Q: What does r2SCAN+rVV10 give for cubic Pr₃Au₃Bi₄ [I-43d]?
A: The bismuth 6p occupation number per atom is 3.6 and the VBM-referenced center of mass of the occupied Bi 6p partial DOS is -2.40 eV.